compound & symmetry & theory & ΔH$_{mix}$ relative to LiTiPtGa (P4/nmm) and LiTiPtAl (P4/nmm) [meV atom⁻¹] \\
\hline
Li$_2$Ti$_2$Pt$_2$AlGa & No. 99 & PET-OMAD-S (machine-learned potential) & 1.249 \\